Computed values

PBE gives delta-AuSn (P63/mmc) (+2% biaxial strain in the (10-10) plane) a density of electronic states g(E) within roughly 0.2 eV on either side of the Fermi level of 0.334 states/eV per atom and an average Fermi velocity of 11.10 10⁵ m/s.
r²SCAN gives titanium aluminide (TiAl) (P-6m2) a density of electronic states g(E) within roughly 0.2 eV on either side of the Fermi level of 1.160 states/eV per atom and an average Fermi velocity of 3.167 10⁵ m/s.
r²SCAN predicts that Hf2ZrTiSi4 (Pm) (-0.8% biaxial strain in the (010) plane) has a density of electronic states g(E) within roughly 0.2 eV on either side of the Fermi level of 0.224 states/eV per atom, a strain-induced change in total energy of 1.997 meV atom⁻¹ and a half-trace of the in-plane stress tensor (compression negative) of -2.453 GPa.
PBE gives ScTaN2 (P63/mmc) (+4.5% shear strain between [0001] and [1-100]) a density of electronic states g(E) within roughly 0.2 eV on either side of the Fermi level of 0.018 states/eV per atom.